DFT results

At the rev-vdW-DF2//r2SCAN+rVV10 level, the reaction AlMe3 → AlMe2* + Me* (AlMe3 = trimethylaluminium) at a full inhibitor layer of acetic acid (bound by AcOH → C2H3O2* + ½ H2; 7.4 per nm²), less one molecule per cell, on bare W(110) (1.48 nm² cell) (remark: not checked against measurements; the inhibitors move aside, over an unknown barrier) shows a reaction energy (from the separated reactants to the adsorbed products) of 1.13 eV.

At the PBEsol level, Sc-substituted rutile TiO2 (8-f.u. supercell, 2 Sc_Ti, 1 oxygen vacancy) (lowest arrangement found, (110) film clamped to the lattice of RuO2, space group Imm2, the ideal rutile cell's axes a ≤ b) (remark: the same calculation in PBEsol on the r2SCAN+rVV10 structure missed its lab check; for one orientation of the dopants) shows an optical permittivity along a of 5.62, an optical permittivity along b of 5.62 and an optical permittivity along c of 6.24.